Calculated properties

With r2SCAN, we obtain for Ti₂Ni₉As in P4/mmm a 11 component of the elastic stiffness tensor in Voigt notation of 311 GPa, a 12 component of the elastic stiffness tensor in Voigt notation of 159 GPa, a 13 component of the elastic stiffness tensor in Voigt notation of 162 GPa, a 33 component of the elastic stiffness tensor in Voigt notation of 298 GPa, a 44 component of the elastic stiffness tensor in Voigt notation of 116 GPa and a 66 component of the elastic stiffness tensor in Voigt notation of 124 GPa.